Computed values

AuHI (space group Fmmm, no. 69) by r2SCAN+rVV10 shifted to the HSE06 gap → refractive index at 589 nm (along a) 3.37, refractive index at 589 nm (along b) 2.27, refractive index at 589 nm (along c) 2.78
gadolinium oxynitrate (space group Aem2, no. 39) by r2SCAN+rVV10 shifted to the HSE06 gap → refractive index at 589 nm (along a) 1.88, refractive index at 589 nm (along b) 1.92, refractive index at 589 nm (along c) 1.80
BiGaAlSe4 (space group P4/nnc, no. 126) by r2SCAN shifted to the HSE06 gap+SOC → refractive index at 589 nm (across c) 3.50, refractive index at 589 nm (along c) 3.24
K3Hg(NO2)4(NO3) (space group Pnma, no. 62) by r2SCAN shifted to the HSE06 gap → refractive index at 589 nm (along a) 1.67, refractive index at 589 nm (along b) 1.75, refractive index at 589 nm (along c) 1.74
C11H9FN2O2 (space group P-1, no. 2) by r2SCAN+rVV10 shifted to the HSE06 gap → refractive index at 589 nm (at 38° from a) 1.68, refractive index at 589 nm (nearly perpendicular to the ab plane) 1.72, refractive index at 589 nm (at 31° from b) 2.01
C15H18O2 (space group P-1, no. 2) by r2SCAN+rVV10 shifted to the HSE06 gap → refractive index at 589 nm (at 30° from b) 1.56, refractive index at 589 nm (at 42° from a) 1.85, refractive index at 589 nm (at 20° from c) 1.91
LiYI4 (space group C2/m) by r2SCAN+rVV10 shifted to the HSE06 gap → refractive index at 589 nm (along a) 2.11, refractive index at 589 nm (along b) 2.15, refractive index at 589 nm (perpendicular to the ab plane) 2.20
AuAsS4 (space group P-1) by r2SCAN+rVV10 shifted to the HSE06 gap → refractive index at 589 nm (at 39° from b) 2.48, refractive index at 589 nm (at 28° from a) 2.59, refractive index at 589 nm (at 39° from c) 3.29
KLi3O2 (space group P21/c, no. 14) by r2SCAN shifted to the HSE06 gap → refractive index at 589 nm (along c) 1.64, refractive index at 589 nm (along b) 1.65, refractive index at 589 nm (along a) 1.72
Cs7Fe2O8 (space group P21/c, no. 14) by r2SCAN+U shifted to the HSE06 gap → refractive index at 589 nm (at 39° from a) 1.90, refractive index at 589 nm (along b) 2.04, refractive index at 589 nm (at 42° from c) 2.10
CrWF6 (space group R-3) by r2SCAN+U shifted to the HSE06 gap → refractive index at 589 nm (across c) 1.72, refractive index at 589 nm (along c) 1.75
KZn2(HPO4)(PO4) (space group P-1, no. 2) by r2SCAN shifted to the HSE06 gap → refractive index at 589 nm (at 38° from c) 1.53, refractive index at 589 nm (at 29° from a) 1.54, refractive index at 589 nm (at 40° from b) 1.55